Nb3Te2 (#139) by vdW-DF3-opt2 => layer exfoliation energy 29.6 meV/Å^2
Zr7TiV16O56 (R-3) by DFT (r2SCAN) => theoretical density 2.89 g/cm^3, energy relative to competing phases 1 meV atom⁻¹, cohesive energy 6.35 eV/atom
(20-1) Co4Ga13 surface (#12), no spin by DFT (r2SCAN) => γ_surf 0.77 J/m²
(10-14) CoCu surface (#166) by DFT (r2SCAN) => γ_surf 1.98 J/m²
TcCd11As24 (C222) by r²SCANh => net magnetization 0.08 μ_B/atom
Cu2Ga2Te3S (C2) by DFT (r2SCAN) => theoretical density 5.68 g/cm^3, energy relative to competing phases 30 meV atom⁻¹, cohesive energy 3.31 eV/atom
rhombohedral bismuth telluride (#166) by hybrid DFT (HSE06) => Eg (HSE06, freestanding monolayer) 1.54 eV
(100) AlHf6N3 surface (#11) by DFT (r2SCAN) => work function 3.80 eV
tristrontium tungstate (#14) by DFT (r2SCAN) => theoretical density 6.11 g/cm^3, energy relative to competing phases 6 meV atom⁻¹, cohesive energy 6.02 eV/atom
RuW12Mo11O48 (Cmmm) by r²SCAN+U => ΔHf -2.07 eV/atom
Ba2ZrSnO6 (Fm-3m), (100) surface by DFT (r2SCAN) => γ_surf 1.21 J/m²
(11-23) Gd3InO6 surface (#148) by DFT (r2SCAN) => γ_surf 1.24 J/m²
Rb2LiDyBr6 (#225) by r²SCAN+rVV10 => ΔHf -2.03 eV/atom
ThIr2Si2 (#129) by RPBE (remark: +2.54 eV on another face) => adsorption energy of OOH calculated with the RPBE functional 2.34 eV
Ta4W2Mo3 (#139) by DFT (r2SCAN) => shear modulus G 91 GPa, Young's modulus 244 GPa
Ca12Fe8Zr7SnSi4O48 (#2) by r²SCAN+U => ΔHf -3.06 eV/atom
La3Au4Al4 (Immm) by DFT (r2SCAN) => theoretical density 8.62 g/cm^3, energy relative to competing phases 9 meV atom⁻¹, cohesive energy 4.43 eV/atom, N(EF) 0.64 per eV per atom
(001) ZrVW surface (#74) by DFT (r2SCAN) => work function 3.63 eV
Ta2Cu (#139) by DFT (r2SCAN) => theoretical density 14.70 g/cm^3, cohesive energy 6.43 eV/atom, N(EF) 0.692 per eV per atom
ScNi2Ge (#225) by DFT (r2SCAN) => theoretical density 7.34 g/cm^3, energy relative to competing phases 120 meV atom⁻¹, cohesive energy 4.83 eV/atom, N(EF) 0.54 per eV per atom
Cr2TiO8 (#12) by HSE06, on the structure from r²SCAN+rVV10 => ion-clamped dielectric constant from the HSE06 hybrid functional 4.85
Ba2CoSi2O7 (#113) by r²SCANh => calculated VBM–CBM gap 3.98 eV
Sc2BiSe (#187) by r²SCAN+rVV10 => weighted surface energy γ̄ (Wulff shape) 0.98 J/m², Wulff area ratio A_{hkl}/A_total for the dominant form 36 %, particle flatness (Wulff model) 1, elongation of the Wulff shape 1.06, particle sphericity from the Wulff construction 0.95, ΔEf (5 nm particle) -1.116 eV/atom
orthorhombic vanadium(III) phosphate (#63) by hybrid DFT (HSE06) => calculated VBM–CBM gap 3.18 eV
Cs2Ag2ZrTe4 (C222) by hybrid DFT (HSE06) => calculated minimum direct band gap 2.32 eV
(001) MnCu12Ga3 surface (#123) by DFT (r2SCAN) => γ_surf 1.57 J/m²
Ga2SiSe (I-42d), (110) surface by DFT (r2SCAN) => γ_surf 0.72 J/m²
scandium zirconate (#148) by DFT (r2SCAN) => K0 194 GPa
NaY18Cu5Si6S42 (R3) by r²SCANh => calculated VBM–CBM gap 2.78 eV
Ag2HgSiTe2Se2 (#5), silicon-site vanadium by the study of a defect (r²SCAN+rVV10, along one configuration coordinate) => defect luminescence FWHM at 300 K 0.24 eV, Huang-Rhys factor of the defect 10.2
(001) Mg4In2N surface (#141) by DFT (r2SCAN) => work function 4.03 eV
Bi3InTe4 (#166) by vdW-DF3-opt2 => theoretical density 7.75 g/cm^3, energy relative to competing phases 18 meV atom⁻¹, N(EF) 0.61 per eV per atom